Calculated properties

| formula | symmetry | system | method | remark | result |
|---|---|---|---|---|---|
| Mn2PdF6 | No. 8 | - | r²SCANh | - | largest local moment 4.23 μB; magnetic polarization J 0.00 T; magnetic energy difference ΔE = E_other − EFM (lowest-energy other order) -37 meV per magnetic atom |
| Be2Ge5N8 | No. 11 | temperature: 300 | HSE | - | lattice thermal conductivity along the c axis at 300 K (BTE, HSE06) 63.53 W m⁻¹ K⁻¹ |
| Mn3Co | No. 71 | - | r²SCAN | the magnetic order is undecided | largest local moment 3.49 μB; magnetic polarization J 0.00 T; unsigned degree of spin polarisation at EF 0.00 %; magnetic energy difference ΔE = E_other − EFM (lowest-energy other order) -215 meV per magnetic atom |
| ordered Cs2Te1.5S1.5(1-10) slab | No. 1 | - | r²SCAN+rVV10 | - | specific surface energy 0.3 J/m² |
| KPrCd2S4 | No. 164 | carriers: electrons | a thermal average over PBEsol's bands (fitted to HSE06's) | - | electron conductivity mass m*c from the HSE06 band structure 0.250 m_0 |
| CaAs2O6 | No. 162 | temperature: 300 | Boltzmann equation in PET-MAD, on a structure that the potential relaxed and DFT didn't | - | coherence fraction κC/κL at 300 K (MLIP, BTE) 2.00 %; 4-phonon scattering normalised by total scattering for heat-transporting modes at 300 K (phonon Boltzmann equation, MLFF) 3.0 %; phonon MFP at 50% of cumulative κL at 300 K from the Boltzmann transport equation with an MLIP 38.7 nm; BTE-calculated a-axis lattice thermal conductivity κL at T = 300 K using a machine learning potential (MLP) 22.49 W m⁻¹ K⁻¹; MLIP-based phonon thermal conductivity in the b direction at 300 K from Boltzmann transport theory 22.49 W m⁻¹ K⁻¹; c-axis lattice thermal conductivity at 300 K from the Boltzmann transport equation with a machine-learned potential 7.94 W m⁻¹ K⁻¹ |
| SiP(100) slab | No. 6 | - | r²SCAN | may be polar | specific surface energy 0.8 J/m² |
| BaAu2SiSe4 | I222 | - | HSE | - | calculated VBM–CBM gap 1.4 eV |
| Chevrel-phase Mo3S4 | - | - | r²SCAN+rVV10 | - | plasma frequency along the a axis 1.70 eV; plasma frequency along the b axis 1.70 eV; intraband plasma frequency for c-axis polarisation 1.60 eV; plasma frequency maximized over polarization directions 1.70 eV |
| CaThV2O8 | No. 119 | - | r²SCAN+U | - | lattice thermal conductivity along the a axis at 300 K from the Boltzmann transport equation with r2SCAN+U 5.72 W m⁻¹ K⁻¹; b-axis lattice thermal conductivity κl at T = 300 K from Boltzmann transport theory at the r²SCAN+U level 5.72 W m⁻¹ K⁻¹; lattice thermal conductivity along the c axis at 300 K (BTE, r2SCAN+U) 7.09 W m⁻¹ K⁻¹; lattice thermal conductivity along the most conductive direction at 300 K (BTE, r2SCAN+U) 7.09 W m⁻¹ K⁻¹; MFP above which phonons contribute half of κL at 300 K from the Boltzmann transport equation with r²SCAN+U 32.7 nm; average lattice thermal conductivity of the isotopically pure crystal at 300 K (BTE, r2SCAN+U) 6.19 W m⁻¹ K⁻¹ |
| MnB4 | No. 58 | - | r²SCAN | - | shear modulus μ 263 GPa; Young modulus 601 GPa |
| Cu6AgZn6 | No. 139 | - | r²SCAN, from the Fermi surface | - | mean intraband plasma frequency 8.53 eV |